{"formula": "Ti5CN4", "sg": "R-3m", "case": "neutral N vacancy (site 1 of 2), 40-atom cell, from the pure elements", "xc": "MACE-MPA-0 (machine-learned potential)", "defect formation energy [eV]": 2.93}
{"formula": "CdBe₃S₂Te₂", "sg": "R3m", "case": "neutral Cd antisite on the Te site (Cd_Te) (site 1 of 2), 32-atom supercell, referenced to the pure elements", "xc": "WC", "remark": "doubtful: it includes the strain energy of another functional's geometry", "defect formation energy [eV]": 4.45}